crystal  space group  system  theory  remark  result
KLiMnO2  C2/m  neutral Li vacancy, 30-atom cell  LDA  -  calculated highest occupied to lowest unoccupied eigenvalue gap 0.000 eV
HfZrGeTiO8  I-4  neutral Ge vacancy, 60-atom cell  HSE06  -  calculated highest occupied to lowest unoccupied eigenvalue gap 2.180 eV; total spin moment m$_{s}$ of the cell 4 Bohr magnetons; largest local magnetic moment (spin contribution) 0.730 Bohr magnetons
orthorhombic Zn$_{4}$SeTe$_{3}$  Amm2, #38  Zn-site Ga (next to 1 Se and 3 Te), 25% Ga doping  PBEsol  -  calculated highest occupied to lowest unoccupied eigenvalue gap 0.000 eV
orthorhombic MoCr$_{2}$Si$_{6}$  C222, #21  Mo-site vanadium, 1 of 4 replaced  PW91  -  calculated highest occupied to lowest unoccupied eigenvalue gap 0.000 eV
In2PAs  P3m1  Pb substituting for In (site 3 of 6), 1 in 18  LDA  -  calculated highest occupied to lowest unoccupied eigenvalue gap 0.000 eV
trigonal W$_{4}$S$_{7}$Te  P3m1, #156  S-site Cl (site 2 of 7), 1 of 21 replaced  PBE+D3(BJ)  -  calculated highest occupied to lowest unoccupied eigenvalue gap 0.000 eV
monoclinic Pb$_{5}$S$_{4}$Se  C2/m, #12  neutral vacant S site (site 2 of 2), 30 atoms per supercell  PBEsol  -  calculated highest occupied to lowest unoccupied eigenvalue gap 0.186 eV
Ge7Si5  P3m1  -  vdW-DF-cx  -  calculated highest occupied to lowest unoccupied eigenvalue gap 0.127 eV
cubic In$_{4}$Sb$_{3}$As  P$\bar{4}$3m, #215  neutral H interstitial, 32 atoms per supercell  r2SCAN  -  calculated highest occupied to lowest unoccupied eigenvalue gap 0.000 eV
rhombohedral SnPbSSe  R3m, #160  -  rSCAN  doubtful: the k-points may have missed a band edge, or a crossing of bands  calculated highest occupied to lowest unoccupied eigenvalue gap 0.104 eV
trigonal Ga$_{4}$Se$_{3}$S  P3m1, #156  neutral Ga on the S site, 32 atoms per supercell  r2SCAN+rVV10  -  calculated highest occupied to lowest unoccupied eigenvalue gap 0.000 eV
trigonal HgTe (mercury telluride)  P3m1, #156  Te-site Sb, 1 of 18 replaced  r2SCAN  -  calculated highest occupied to lowest unoccupied eigenvalue gap 0.000 eV
trigonal CdHgZnTe$_{3}$  P3m1, #156  (0001) biaxial strain ε$_{∥}$ = -2.4%, ordered-cell indexing  PBEsol  -  calculated highest occupied to lowest unoccupied eigenvalue gap 0.064 eV
triclinic In$_{3}$Al$_{6}$CN$_{8}$  P1, #1  dopants far apart  HSE06  -  calculated highest occupied to lowest unoccupied eigenvalue gap 0.972 eV; total spin moment m$_{s}$ of the cell 2 Bohr magnetons; largest local magnetic moment (spin contribution) 0.403 Bohr magnetons
hexagonal GeSi$_{3}$  P$\bar{6}$m2, #187  Si-site B (next to 1 Ge and 3 Si), 1 of 24 replaced  PBEsol  -  calculated highest occupied to lowest unoccupied eigenvalue gap 0.000 eV
zinc blende gallium arsenide  F$\bar{4}$3m, #216  -  LDA  doubtful: the result may owe much to the strain of another method's geometry  calculated highest occupied to lowest unoccupied eigenvalue gap 0.158 eV
InSbSeTe2  R3m  -  PBE+D3(BJ)  -  calculated highest occupied to lowest unoccupied eigenvalue gap 0.000 eV
In3AlAs3Bi  Amm2  -  PBEsol  -  calculated highest occupied to lowest unoccupied eigenvalue gap 0.000 eV
monoclinic Sn$_{5}$GeSi$_{10}$  P2, #3  Sn-site Ga (site 2 of 4), 1 of 10 replaced  AM05  -  calculated highest occupied to lowest unoccupied eigenvalue gap 0.000 eV
2H-MoS2  P63/mmc  neutral S-on-Mo antisite, under +1% of biaxial strain in the (0001) plane, 24-atom cell  PBE0  -  calculated highest occupied to lowest unoccupied eigenvalue gap 1.150 eV
trigonal Al$_{3}$PAs$_{2}$  P3m1, #156  neutral vacant P site, 24 atoms per supercell  revPBE+D3(BJ)  doubtful: the moment doesn't fit the electron count, so bands are partly filled on this k-mesh  calculated highest occupied to lowest unoccupied eigenvalue gap 0.000 eV
monoclinic CdHfO$_{3}$ (cadmium hafnate)  Cm, #8  neutral vacant O site (site 3 of 6), 30 atoms per supercell  HSEsol  -  calculated highest occupied to lowest unoccupied eigenvalue gap 1.829 eV
orthorhombic Ge$_{3}$Si$_{5}$  Amm2, #38  neutral vacant Ge site (site 2 of 2), 32 atoms per supercell  GFN1-xTB (tight binding)  -  calculated highest occupied to lowest unoccupied eigenvalue gap 0.000 eV
monoclinic SiGe  Cm, #8  neutral vacant Ge site (site 2 of 6), 36 atoms per supercell  PBE  -  calculated highest occupied to lowest unoccupied eigenvalue gap 0.000 eV
orthorhombic HfPtSi  Pnma, #62  Pt-site Ag, 25% Ag doping  PBE  -  calculated highest occupied to lowest unoccupied eigenvalue gap 0.000 eV
trigonal Ga$_{2}$AlN$_{3}$  P3m1, #156  N-site C (site 5 of 6), 5.56% C doping  PBE+D3(BJ)  -  calculated highest occupied to lowest unoccupied eigenvalue gap 0.000 eV
monoclinic Hf$_{3}$Si$_{3}$P$_{8}$  C2, #5  -  rev-vdW-DF2  -  calculated highest occupied to lowest unoccupied eigenvalue gap 0.000 eV
hexagonal Ge$_{3}$Si  P6$_{3}$mc, #186  Ge-site Al (next to 1 Ge and 3 Si), 1-in-24 doping, with -1.6% equibiaxial strain parallel to (0001)  GFN1-xTB (tight binding)  -  calculated highest occupied to lowest unoccupied eigenvalue gap 0.000 eV
tetragonal HfTiZr$_{2}$O$_{8}$  I$\bar{4}$2m, #121  Hf-site vanadium, 1 of 5 replaced  PBEsol  -  calculated highest occupied to lowest unoccupied eigenvalue gap 0.647 eV
orthorhombic CdHg$_{2}$ZnTe$_{4}$  Pmm2, #25  Te-site As (next to 2 Hg and 2 Zn), 6.25% As doping  PBE+D3  -  calculated highest occupied to lowest unoccupied eigenvalue gap 0.000 eV
rhombohedral BiAgSeTe  R3m, #160  neutral Te on the Ag site, 28 atoms per supercell  PBE  -  calculated highest occupied to lowest unoccupied eigenvalue gap 0.000 eV
GeCrTe$_{3}$  -  neutral Te on the Cr site in a sheet, 30 atoms per supercell  HSE06  doubtful: the step to a band edge, which was taken from another method's bands, may not hold here  calculated highest occupied to lowest unoccupied eigenvalue gap 0.000 eV